{"formula": "SiCl3N(CH3)2(a) → N(CH3)2(a) + SiCl3(a), CoSi2(110), Co/Si termination", "xc": "RPBE//rev-vdW-DF2", "remark": "DFT didn't follow the whole path", "energy of the transition state relative to the gas-phase reactant [eV]": 1.33}
{"formula": "•Ge≡Ge3 defect near the GeO2/Ge(110) interface", "case": "0.8 Å into the Ge from interface 2, total charge 0, reaction: Ge• + H2 → Ge-H + H", "xc": "HISS", "remark": "one path at one site in one model; the released atom ends up bonded, not free; not checked against measurements", "energy of the initial state relative to the neutral dangling bond alone and H2 in the gas [eV]": 0.30, "energy of the transition state relative to the neutral dangling bond alone and H2 in the gas [eV]": 1.58, "energy of the final state relative to the neutral dangling bond alone and H2 in the gas [eV]": 0.66}
{"formula": "the gas-phase silylation TaH3Cp2 + Si2H6 → TaH2(SiH3)Cp2 + SiH4", "xc": "transition-state theory with Eckart tunneling on PBE0-D3(BJ)//ωB97X-D3(BJ)", "remark": "not checked against measurements", "log10 of the rate constant in cm³ molecule⁻¹ s⁻¹ (100 °C, high-pressure limit)": -38.6, "log10 of the rate constant in cm³ molecule⁻¹ s⁻¹ (200 °C, high-pressure limit)": -33.6, "log10 of the rate constant in cm³ molecule⁻¹ s⁻¹ (300 °C, high-pressure limit)": -30.3, "log10 of the rate constant in cm³ molecule⁻¹ s⁻¹ (400 °C, high-pressure limit)": -27.9}
{"formula": "the gas-phase ligand exchange SiHCl3 + Ga(CH3)3 → SiCl3CH3 + GaH(CH3)2", "xc": "transition-state theory with Eckart tunneling on ωB97M-V//ωB97X-D3(BJ)", "remark": "not checked against measurements", "log10 of the reaction probability per collision (100 °C, high-pressure limit)": -19.8, "log10 of the reaction probability per collision (200 °C, high-pressure limit)": -16.9, "log10 of the reaction probability per collision (300 °C, high-pressure limit)": -14.9, "log10 of the reaction probability per collision (400 °C, high-pressure limit)": -13.6}
{"formula": "TaN (tantalum mononitride)", "sg": "P-6m2, No. 187", "case": "(01-12) surface, WC-type structure, 16.3 Å slab, cut between atomic planes 0.42 Å apart, with N outermost on one side and Ta on the other, reconstructed in a cell of 2.94 × 11.69 Å", "xc": "r2SCAN meta-GGA", "remark": "r2SCAN probably overstates the clean faces' magnetism", "work function (on the side cut with N outermost) [eV]": 3.87, "work function (on the side cut with Ta outermost) [eV]": 4.22}
{"formula": "non-crystalline Ga-Zn oxide of metal composition Ga:Zn = 1:5", "case": "Zn atom (bonded to 4 O; 3.07 Å from the defect) at interstitial H (charge -1; as a hydroxyl; nearest metals Ga at 2.2 Å, Ga at 2.5 Å, Zn at 2.6 Å, Zn at 2.6 Å and Zn at 2.9 Å)", "xc": "r2SCAN meta-GGA", "remark": "such values missed their lab check; a learned potential made the glass; it may ionize in a larger cell; metals trap two of the electrons, and in HSE06 such forms are almost never as stable as charge +1", "quadrupole coupling C_Q of ⁶⁷Zn [MHz]": 33.3, "field-gradient asymmetry η": 0.37}
{"formula": "monoclinic hafnium dioxide", "case": "Nb–In defect pair (Nb_Hf–In_Hf), charge 0, atom: In with 7 O at 2.09 to 2.35 Å, part of the defect", "xc": "r2SCAN meta-GGA", "Bader charge of In (ground state) [e]": 2.02}
{"formula": "rock-salt magnesia", "case": "Na on the Mg site (Na_Mg), charge 0, spin 1/2, about Cs symmetry, nucleus: O with 5 Mg at 2.02 to 2.12 Å and 1 Na at 2.21 Å, 3.09 Å from the atom with the most spin", "xc": "r²SCAN on HSE06 geometries", "remark": "HSE06, which gave the structure, may spread the hole too far; its structure isn't quite that of the measured centre", "net spin on the atom (in its Voronoi cell) [electrons]": 0.049}